Q: What does PET-MAD-S 1.6 (machine-learned potential) give for AgScS₂ in I-42d?
A: The bulk modulus B is 56 GPa.

Task: estimate the PET-OMat-S (machine-learned potential) result for FeIr₃Rh in Cm (remark: not the ground state).
Answer: transverse elastic wave velocity in the polycrystal 3.218 km/s and Debye temperature from elastic constants 440.7 K